According to r²SCAN+rVV10, the reaction Nb-O + HF → Nb-F + H-O of one molecule with one Nb-O bond in a-Nb2O5 (site selected as typical, Nb–O distance 1.83 Å, first shell of 5 O for the attacked Nb and 2 Nb for the leaving O, Nb–O–Nb = 136°) (remark: this method missed its lab check on reaction energies; a learned potential made the glass; other bonds change too; the search is unsure in glasses with a metal; the attacked bond doesn't fully break) has a free energy of reaction (each gas at 1 bar, 25 °C) of 0.00 eV, a free energy of reaction (each gas at 1 bar, 400 °C) of 0.59 eV and a free energy of reaction (each gas at 1 bar, 900 °C) of 1.35 eV.